1. Sb₄S₂TeSeI₄ (Pm, No. 6), 1 + 1 superlattice: PET-MAD-S 1.6+D3(BJ) (machine-learned potential) isotropic shear modulus μ (Hill approximation) 9.98 GPa, E_VRH 25.61 GPa, highest Gamma-point phonon wavenumber of the calculated cell 322.5 cm⁻¹, ν (Hill average) 0.283
2. indium monotelluride, ultrathin sheet, two layers, turned 180°, Te over In: PBE+D3(BJ) E_vac − E_CBM 4.06 eV
3. ordered Ga₁.₅Al₀.₅NSb (Cm, No. 8): MACE-MPA-0 (machine-learned potential) atomic volume 19.2 Å³ per atom
4. SrCoO₂ (P4/mmm, No. 123): BLYP total magnetic moment per atom 0.53 Bohr magnetons per atom
5. ordered Zr₀.₅Ti₀.₅CrN₂ (P4/mmm, No. 123), 1 + 1 superlattice: PET-OMat-S (machine-learned potential) bulk modulus K 191 GPa
6. ordered GaSb₀.₂₅As₀.₇₅ (P3m1, No. 156): B3PW91 calculated energy band gap 0.46 eV; vs experiment: GaSb0.25As0.75 (alloy, F-43m): band gap = 1.08 eV (film, 300 K, photoemission)
7. zirconium(IV) sulfide, ultrathin sheet, two layers, turned 180°, S over S: HSE E_vac − E_CBM 5.30 eV
8. CoRuO₃ (R3c, No. 161): r²SCAN (remark: not the ground state) near-Fermi-level density of states (DOS, window half-width ≈ 0.4 eV) 0.492 states/eV per atom, DOS spin polarization near E_F -63.85 %, maximum local spin moment 2.621 μ_B